GGA-PBEsol predicts that chalcopyrite AgAlSe2 (space group I-42d) (remark: without LO-TO splitting) has a highest zone-center phonon of 353 cm-1. PET-OMat-S (machine-learned potential) predicts that tetragonal CaPt3B (space group P4mm, #99) (remark: without LO-TO splitting) has a highest zone-center phonon of 602 cm-1. GGA-PBEsol predicts that Cr2TaMoC4 (space group P2/m) (remark: without LO-TO splitting) has a highest zone-center phonon of 716 cm-1. GGA-PBEsol gives V2Al (space group I4/mmm) (remark: without LO-TO splitting) a highest zone-center phonon of 353 cm-1. SevenNet-l3i5 (machine-learned potential) gives FeMn2Ni (space group P2/m) (remark: without LO-TO splitting) a highest zone-center phonon of 333 cm-1. MACE-MPA-0 (machine-learned potential) gives tetragonal cesium tetrabromomanganate (space group I4/mmm, #139) (remark: not the ground state; without LO-TO splitting) a highest zone-center phonon of 144 cm-1. PET-OMat-S (machine-learned potential) predicts that tetragonal LaY2Co2B2N3 (space group I4/mmm, #139) (remark: without LO-TO splitting) has a highest zone-center phonon of 898 cm-1. PET-MAD-S 1.6+D3(BJ) (machine-learned potential) gives monoclinic ordered Rb1.5K0.5CuSb (space group Pm, #6) (remark: doubtful: it relaxed to a cell whose proportions differ from the given one's by over 8%; without LO-TO splitting) a highest zone-center phonon of 249 cm-1. PET-OMat-S (machine-learned potential) predicts that Mg2Ir2Ga3 (space group C2/m) (remark: without LO-TO splitting) has a highest zone-center phonon of 273 cm-1. GGA-PBEsol predicts that orthorhombic ordered In0.25Ga0.75P0.5Sb0.5 (space group Cmm2, #35) (remark: without LO-TO splitting) has a highest zone-center phonon of 312 cm-1. GGA-PBEsol gives tetragonal Hf5Mn4Fe (space group P4/mmm, #123) (remark: without LO-TO splitting) a highest zone-center phonon of 230 cm-1. optB88-vdW predicts that COTe (space group R3m) (at 2 GPa) (remark: without LO-TO splitting) has a highest zone-center phonon of 1856 cm-1.